Simulation summary

With r²SCAN shifted to the HSE06 gap, we obtain for BaTcO4 (I4_1/a) a long-wavelength refractive index of 2.04, an ε_inf of 4.17, a n at 589 nm of 1.85, a long-wavelength birefringence of 0.089, a Δn at 589 nm of 0.222 and an absorption threshold for vertical transitions at α = 1 μm⁻¹ of 1.86 eV.

Calculations on Li3Ge2Cl7 (Cmc2_1) with r²SCAN shifted to the HSE06 gap yield a long-wavelength refractive index of 1.93, an ε_inf of 3.73, a n at 589 nm of 1.99, a long-wavelength birefringence of 0.008, a Δn at 589 nm of 0.009 and an Abbe number Vd of 21.